Simulation summary

With DFT-r2SCAN, we obtain for Na2Si3O7·H2O [P21/c] an elastic constant (C46) of 2.9 GPa.
With DFT-r2SCAN, we obtain for Y₆BiP₂S₃ [C2/m, No. 12] a permittivity at 633 nm (ε1) of 3.6 and a permittivity at 633 nm (ε2) of 3.5.
With DFT-r2SCAN, we obtain for LiPbNp₂O₈ [C2/m, No. 12] a magnetisation of 0.065 T and a spin polarisation at Fermi level of 100 %.
With DFT-r2SCAN, we obtain for Ca₃Ag₃Zn₂ [Cmcm, No. 63] an interband ε2 (3 eV) of 3.4 and an interband ε2 (5 eV) of 3.0.
Calculations on SrZn₃Sn₃ [R3̄m, No. 166] with DFT-r2SCAN yield a unscreened plasma energy of free electrons of 4.13 eV, a least unscreened plasma energy over polarisations of 2.18 eV, a lowest plasmon of 12.25 eV, a plasmonic quality −ε1/ε2 at 633 nm of 0.13, a sunlight absorbed by an opaque piece of 34 % and a daylight through a 10 nm film of 20 %.
Calculations on VCu₄Zn₅ [P4/mmm, No. 123] with DFT-r2SCAN yield a mean Bader basin volume (V) of 12.4 Å³, a mean Bader basin volume (Cu) of 12.6 Å³ and a mean Bader basin volume (Zn) of 12.9 Å³.
With r²SCAN+U, we obtain for hematophanite-type Pb₄Fe₃O₈Br a field gradient Vzz (Br) of 8.26 ×10²¹ V/m², a field gradient's asymmetry (Br) of 0.00, a quadrupole coupling size (Br) of 61.7 MHz and a highest NQR line (Br) of 30.8 MHz.
Calculations on CaNi₂Al₂ [P4/nmm, No. 129] with DFT-r2SCAN yield an interband ε2 (3 eV) of 7.8 and an interband ε2 (5 eV) of 4.6.